{"compound": "adsorbate-free Co(0001)", "system": "C atom (bonded to 3 H and C) of intact adsorbed acetic acid, coverage = 1.19/nm2", "method": "r2SCAN+rVV10", "shortest bond length C-H [Å]": 1.09, "longest bond length C-H [Å]": 1.10, "bond length C-C [Å]": 1.48, "height above the adsorbate-free surface's top heavy atom [Å]": 3.9}
{"compound": "N on O's site in amorphous InGaZnO4 of low density (4.75 g/cm³)", "system": "at an O site originally bonded to Ga at 1.88 Å, Zn at 2.01 Å, In at 2.26 Å, In at 2.45 Å, Fermi level at the conduction band minimum, against ½N2 and ½O2", "method": "DFT-r2SCAN", "remark": "a learned potential made the glass; not checked against measurements, and a related check on crystals missed; a single hole may be bound too weakly; one site in one model", "formation energy (charge 0) [eV]": 4.32}